RPBE on r2SCAN geometries run on pristine (110) facet of In0.5Ga0.5As, recoil ejection of In from the surface, 1.46 nm² cell at 0 K, In with 3 In-As bonds to the surface lying 0.71 Å below the highest atom, kick at 25° from the outward normal and a random open azimuth (remark: not checked against measurements) finished: frozen-atom removal energy (to take neutral In far away with every atom frozen) = 4.43 eV
r²SCAN run on Au-Al compound AuAl2 [Fm-3m], potassium-on-gold substitution finished: Bader charge of K = 0.65 e, magnetic moment of K = 0 μB, relaxation volume = 16.3 Å³, shortest K-Al distance = 2.97 Å, shortest K-Au distance = 3.11 Å